DFT results

compound  space group  system  theory  remark  mean distance d_avg of the 6 nearest atoms from the Sn site [angstrom]
SnCdSTe  No. 160  using the PbCdSTe cell parameters  GGA-PBE  -  3.106
SnMoS4  No. 8  -  r²SCAN+D3(BJ)  -  2.628
SrPbSnTiO6  No. 82  -  DFT-LDA  doubtful  2.043
Sn4SSeTe2  No. 6  -  r²SCAN+rVV10  -  3.117
Li2SnO3  No. 15  -  GGA-PBE  -  2.095
W2Sn2S7Se  No. 8  -  PBE+D3(BJ)  -  2.693
Sn6SSe5  No. 12  -  GGA-PBE  -  3.012
SnSiO4  P21/c  -  GGA-PBE  -  2.065